r²SCAN predicts that the (001) facet of La24OTe45I (space group Cm, No. 8) (remark: on the OTe10I side of (001), N next to La, H to O) has an energy of NH3's fragments side by side in r2SCAN of -0.64 eV.